First-principles data

## CrF3(01-12) at its fivefold site, reaction Cr* + 3 F* + 3 Sn(acac)2(g) → Cr vacancy + Cr(acac)3(g) + 3 SnF(acac)(g) at a top Cr atom (originally bonded to 5 F), in-plane supercell area: 1.27 nm2
RPBE//r2SCAN+rVV10 results
remark: r2SCAN+rVV10 missed its lab check on which materials etch; includes a rearrangement of the surface; its electronic state is in doubt
overall reaction energy per atom removed: 0.32 eV

## a-InGaZnO (In:Ga:Zn = 3:1:1), O atom (of a hydroxyl; neighbours In at 2.18 Å (which has 6 O), In at 2.23 Å (5 O), In at 2.32 Å (5 O); H at 0.998 Å; 1.0 Å from the defect) at interstitial H (charge +1; as a hydroxyl; nearest metals In at 2.6 Å, Ga at 2.7 Å, In at 2.7 Å, In at 2.9 Å and In at 3.0 Å)
r2SCAN ΔSCF results
remark: a learned potential made the glass; without the cell's charged background, about 0.2 eV higher per unit of positive charge
O 1s BE shift vs. mean O BE of the defect-free film: 1.70 eV

## monoclinic HfO2(001) film on an amorphous SiO2 substrate, interstitial H (charge -1; 4.7 Å into the amorphous SiO2 from the interface; nearest its centre are H at 0.0 Å, Si at 1.5 Å and O at 2.2 Å) in a stack
PBEsol on HSE06 geometries results
remark: atoms' shifts narrowly missed their lab check; one small model of the interface
defect-induced O 1s BE shift in the initial-state approximation (one atom, 3.6 Å from the defect center): -0.77 eV
defect-induced Si 2p BE shift in the initial-state approximation (one atom, 3.8 Å from the defect center): -1.40 eV
defect-induced Si 2p BE shift without final-state effects (one atom 3.9 Å from the defect center, lower signed value of the 2 site types there): -0.58 eV
initial-state contribution to the defect-induced Si 2p binding-energy shift ΔEB of an individual atom 3.9 Å from the defect center (algebraically higher of 2 distinct shifts at that distance): -0.30 eV

## gaseous GaCp3, name: tris(cyclopentadienyl)gallium
binary-encounter-Bethe (BEB) theory on G0W0 levels//ωB97X-D3(BJ) results
remark: not checked against measurements
ionization rate constant Kiz for Maxwellian electrons at Te = 2 eV: 2e-15 m³/s
ionization rate constant Kiz for Maxwellian electrons at Te = 3 eV: 1.2e-14 m³/s
ionization rate constant Kiz for Maxwellian electrons at Te = 5 eV: 6.7e-14 m³/s
ionization rate constant Kiz for Maxwellian electrons at Te = 10 eV: 3.1e-13 m³/s

## Ti2AlC in P63/mmc, vacancy-assisted Re migration, occupying the Al lattice site, associated with a missing Al atom
r²SCAN results
Q_Bader(Re), lowest-energy state: -2.66 e
magnetic moment of Re in the lowest-energy state: 0 Bohr magnetons
relaxation volume in the lowest-energy state: -5.5 Å^3
minimum Re-Al distance in the ground state: 2.72 Å
minimum Re-Ti distance in the ground state: 2.73 Å

## hexagonal La2O3, Zr–vacancy defect pair (ZrLa–VO), charge +3, on the O site with 4 La at 2.37 to 2.45 Å, atom: Zr with 6 O at 2.14 to 2.18 Å, part of the defect
PBEsol ΔSCF on r2SCAN geometries results
remark: such values missed their lab check, which had only other elements
Zr 3d binding energy minus that of zirconium substituting for lanthanum in charge state +1: 0.03 eV

## reaction Sc(N(CH3)2)3* → Sc(N(CH3)2)2* + N(CH3)2* on Al/Sc-terminated Al3Sc(111) precovered with 10.3 H per nm², periodic surface cell of 2.03 square nanometres
harmonic transition-state theory on rev-vdW-DF2 results
remark: this method missed its lab check on clean surfaces' barriers; the surface itself rearranges; may be too fast, as any rise to the separated fragments isn't counted
log10(k1/s⁻¹), forward step, T = 200 °C: 2.0
log10(k1/s⁻¹), forward step, T = 300 °C: 3.8
log10(k1/s⁻¹), forward step, T = 400 °C: 5.1

## reaction MoO2(acac)2* → MoO2(acac)* + acac* on Mo(110) precovered with 5.7 CH3 per nm², 1.75 nm² cell, acac: acetylacetonate
harmonic transition-state theory on r2SCAN+rVV10//rev-vdW-DF2 results
remark: the same calculation in rev-vdW-DF2 missed its lab check on clean surfaces' barriers; only an estimate, as no saddle converged; may be too fast, as any rise to the separated fragments isn't counted
log10(k1/s⁻¹), forward step, T = 200 °C: -3.8
log10(k1/s⁻¹), forward step, T = 300 °C: -0.7
log10(k1/s⁻¹), forward step, T = 400 °C: 1.4
log₁₀ of the reaction probability per gas-surface collision at 300 °C, without blocking by the layer: 0.0